We ran HSE06@PBE on BaCaLaAsO6 [F-43m] and found that its computed minimum direct energy gap is 5.189 eV.
When MgZn5O6 [P3m1] (-1% uniaxial strain along [1-100]) is calculated with PBEsol (remark: doubtful), the uniaxial stress σ (positive in tension) is -1.102 GPa.
We ran PET-MAD-S 1.6+D3(BJ) (machine-learned potential) on AsPN₂I₄ [No. 8] (remark: without LO-TO splitting) and found that its top zone-centre optical mode is 1091 cm⁻¹.
We ran PBE+D3(BJ) on ordered Al₀.₇₅In₀.₂₅P [No. 215] (-1% uniaxial strain parallel to [001]) and found that its lowest optical phonon frequency at Γ (imaginary shown as negative) is 89.48 cm⁻¹.
We ran r2SCAN+rVV10 on ReSeTe [No. 164] and found that its electronic density of states near the Fermi level (within about 0.2 eV) is 0.449 states/eV per atom, its spin polarisation in the vicinity of the Fermi level is 73.84 % and its largest atomic spin magnetic moment is 1.040 Bohr magnetons.
When InScY₄N₆ [No. 187] is calculated with PBEsol, the density ρ is 5.231 g/cm³, the mean nearest-neighbor separation is 2.263 Å, the length of lattice vector a is 3.919 Å, the lattice parameter c is 14.31 Å and the mean distance d_avg of the 4 nearest atoms from the Y site is 2.280 Å.
We ran PBEsol on tetragonal CsAuCl₃ perovskite [No. 139] (+2.4% [001] uniaxial strain, lateral dimensions fixed) and found that its strain energy per atom is 1.336 meV/atom and its uniaxial stress σ (positive in tension) is 0.714 GPa.
We ran PBE on Al8P3As5 [Cm] (Cm order with 33% unlike pairs) and found that its density ρ is 3.153 g/cm³, its mean nearest-neighbor separation is 2.428 Å, its length of lattice vector a is 26.18 Å, its lattice constant b is 3.994 Å, its lattice parameter c is 6.911 Å and its lattice angle β of the conventional cell is 95.02 °.
When BaSrTiZrO₆ [No. 216] (ε_biax = -2.4% in the (001) plane) is calculated with PBEsol, the strain energy per atom is 19.38 meV/atom and the direction-averaged in-plane stress σip (positive for tension) is -10.16 GPa.
When InAl2As2Sb [Imm2] (+0.8% uniaxial strain along [010]) is calculated with PET-OMAD-S (machine-learned potential), the strain energy per atom is 0.363 meV/atom and the uniaxial stress σ (positive in tension) is 0.577 GPa.
We ran PBEsol on AlScInN₃ [No. 12] (C2 atomic arrangement with 57% mixed pairs) and found that its atomic volume is 10.7 Å³ per atom.
When TlCl [Cmcm] is calculated with PET-MAD-S 1.6 (machine-learned potential), the formation enthalpy is -1.20 eV per atom. In experiments on TlCl (cubic, Pm-3m), the formation enthalpy is -204 kJ/mol (298 K).
We ran SevenNet-0 (machine-learned potential) on HfNbTi₂O₈ [No. 47] (ε_biax = +2% in the (001) plane) and found that its atomic volume is 11.9 Å³ per atom.
We ran LDA on Ba₄HfZr₃O₁₂ [No. 229] (+2% (001) biaxial strain, out-of-plane dimension fixed) (remark: doubtful) and found that its mh* (harmonic average over directions) is 1.191 m0 and its strain energy per atom is 14.18 meV/atom.
When TiTaAl₂ [No. 47] (external pressure of 1.5 GPa) is calculated with r2SCAN+rVV10, the electronic density of states near the Fermi level (within about 0.2 eV) is 0.551 states/eV per atom and the mean Fermi speed is 4.692 10⁵ m/s.
When Sn₂PtTe₃S₂Se [No. 156] is calculated with LDA, the atomic volume is 24.0 Å³ per atom.
When In₂NP [No. 156] is calculated with PET-MAD-S 1.6 (machine-learned potential) (remark: without LO-TO splitting), the top zone-centre optical mode is 501 cm⁻¹.
When rocksalt BN is calculated with GFN1-xTB (tight binding), the energy relative to wurtzite is 1788 meV/atom.
When WSnS₄ [No. 164] is calculated with PBE+D3(BJ), the formation enthalpy is -0.50 eV per atom.
When Mn₂Fe₂CoNi₃ [No. 99] (external pressure of 5 GPa) is calculated with PBEsol, the atomic volume is 10.2 Å³ per atom.
We ran PET-OMAD-S (machine-learned potential) on C40 VSi₂ [No. 180] (ε_biax = +2% in the (0001) plane) and found that its strain energy per atom is 10.85 meV/atom and its direction-averaged in-plane stress σip (positive for tension) is 6.690 GPa.
We ran PBE+D3(BJ) on tetradymite-type Sb₂SeTe₂ [No. 166] (ε_biax = +0.75% in the (0001) plane) and found that its strain energy per atom is 0.774 meV/atom and its direction-averaged in-plane stress σip (positive for tension) is 0.568 GPa.
When SnCuO2 [P4mm] is calculated with r2SCAN+D3(BJ), the atomic volume is 15.8 Å³ per atom.
When spinel ZnGa₂O₄ (+1.2% uniaxial strain parallel to [111]) is calculated with HSE06@PBE, the computed minimum direct energy gap is 4.358 eV.
When ordered Sn₀.₂Ge₀.₄Si₀.₄ [No. 8] is calculated with PBEsol, the shortest Ge–neighbor distance in the first coordination shell is 2.410 Å and the maximum distance from Ge to its first-shell neighbors is 2.636 Å.
When w-AlN (+1% [11̄00] uniaxial strain, lateral dimensions fixed) is calculated with GW (G0W0@PBE), the computed minimum direct energy gap is 5.521 eV. In the lab, unstrained AlN (wurtzite, P63mc) shows a band gap of 6.2 eV (298 K).
When EuAgAs [No. 194] is calculated with r²SCAN (remark: doubtful: the cell isn't fully relaxed), the electronic density of states near the Fermi level (within about 0.2 eV) is 0.410 states/eV per atom, the spin polarisation in the vicinity of the Fermi level is 97.95 % and the largest atomic spin magnetic moment is 6.548 Bohr magnetons.
We ran MACE-MPA-0+D3(BJ) (machine-learned potential) on Al₂Ge₄O₁₁ [No. 2] and found that its bulk modulus is 47 GPa.
When NiSi2 [Fm-3m] is calculated with r²SCAN, the electronic density of states near the Fermi level (within about 0.2 eV) is 0.272 states/eV per atom, the mean Fermi speed is 6.748 10⁵ m/s, the shear modulus (VRH average) is 59.01 GPa, the Young's modulus E in the Hill approximation is 157.9 GPa, the C11 is 205.6 GPa and the C12 is 141.2 GPa.
We ran PBEsol on TaV₂NbSi₄ [No. 47] (external pressure of 4 GPa) and found that its length of lattice vector a is 3.359 Å, its lattice constant b is 4.356 Å, its lattice parameter c is 7.535 Å, its density ρ is 7.352 g/cm³, its mean nearest-neighbor separation is 2.523 Å and its shortest Si–neighbor distance in the first coordination shell is 2.520 Å.
We ran PET-OMat-S (machine-learned potential) on Rb₄RuS₄ [No. 215] and found that its shear modulus (VRH average) is 5.96 GPa, its Young's modulus E in the Hill approximation is 14.98 GPa, its C11 is 19.88 GPa, its C12 is 5.50 GPa, its C44 is 5.25 GPa and its Poisson's ratio (Voigt–Reuss–Hill average) is 0.257.
We ran PET-OMAD-S (machine-learned potential) on B2 CaHg and found that its atomic volume is 25.7 Å³ per atom.